Calculated properties

Formula & Space group & Method & Energy of mixing from ZnS and CdS in the F-43m structure [meV/atom] \\
\hline
Zn3CdS4 & P-43m, no. 215 & Stillinger-Weber (force field) & 9.970 \\